r2SCAN+rVV10 gives monoclinic Hf1 Sc2 Se4 (P2/c, #13) an E_form of -1.76 eV/atom.
r2SCAN+rVV10 gives trigonal Hf2 N3 Tl1 (P-3m1, #164) an E_form of -1.41 eV/atom.
r2SCAN+rVV10 gives MgGaSbTe (R3m) an E_form of -0.53 eV/atom.
r2SCAN meta-GGA predicts that NbTc (Pm-3m) has an E_form of -0.42 eV/atom.
r2SCAN+rVV10 gives trigonal Hf1 I2 Si1 Zr1 (P3m1, #156) an E_form of -0.94 eV/atom.
r2SCAN+D4 predicts that AsNTeO7 (C2) has an E_form of -0.80 eV/atom.
DFT (PBEsol) gives delta-AlO(OH) (Pmn21, #31) an E_form of -2.37 eV/atom. When AlO(OH) (boehmite) is measured, the formation enthalpy is -996.1 kJ/mol (298 K, recommended value).
HSE06+D3 gives orthorhombic Li1 Na1 Te1 (Pnma, #62) an E_form of -1.19 eV/atom.